Computed values

1L-MoS2/1L-WSeTe | r2SCAN+rVV10 with HSE06 band edges (remark: this method failed a lab check: barrier for holes) | valence band offset Ev(bottom layer) − Ev(top layer) 1.50 eV
phosphorene on SiH | r2SCAN+rVV10 with HSE06 band edges (remark: this method failed a lab check: barrier for holes) | valence band offset Ev(bottom layer) − Ev(top layer) -0.138 eV
1L-BiOCl/1L-GeH | r2SCAN+rVV10 with HSE06 band edges (remark: this method failed a lab check: barrier for holes) | valence band offset Ev(bottom layer) − Ev(top layer) 3.06 eV
1L-HfSSe/1L-In2Se3-tet | r2SCAN+rVV10 with HSE06 band edges (remark: this method failed a lab check: barrier for holes) | valence band offset Ev(bottom layer) − Ev(top layer) 0.668 eV
1L-Mo0.75W0.25Te2/1L-ZrNCl | r2SCAN+rVV10 with HSE06 band edges (remark: this method failed a lab check: barrier for holes) | valence band offset Ev(bottom layer) − Ev(top layer) -2.47 eV
1L-CdBr2/1L-MoS2 | r2SCAN+rVV10 with HSE06 band edges (remark: this method failed a lab check: barrier for holes) | valence band offset Ev(bottom layer) − Ev(top layer) 1.66 eV
1L-MoSe2/1L-PdSe2 | r2SCAN+rVV10 with HSE06 band edges (remark: this method failed a lab check: barrier for holes) | valence band offset Ev(bottom layer) − Ev(top layer) -0.328 eV
1L-Mo0.75W0.25S2/1L-GaS | r2SCAN+rVV10 with HSE06 band edges (remark: this method failed a lab check: barrier for holes) | valence band offset Ev(bottom layer) − Ev(top layer) -0.674 eV
1L-BN/1L-HfNCl | r2SCAN+rVV10 with HSE06 band edges (remark: this method failed a lab check: barrier for holes) | valence band offset Ev(bottom layer) − Ev(top layer) -0.820 eV
PtTeSe on HfSeS | r2SCAN+rVV10 with HSE06 band edges (remark: this method failed a lab check: barrier for holes) | valence band offset Ev(bottom layer) − Ev(top layer) -0.472 eV
1L-Sb2Te3/1L-GaTe | r2SCAN+rVV10 with HSE06 band edges (remark: this method failed a lab check: barrier for holes) | valence band offset Ev(bottom layer) − Ev(top layer) -0.500 eV
1L-HfNBr/1L-PtSe2 | r2SCAN+rVV10 with HSE06 band edges (remark: this method failed a lab check: barrier for holes) | valence band offset Ev(bottom layer) − Ev(top layer) 1.16 eV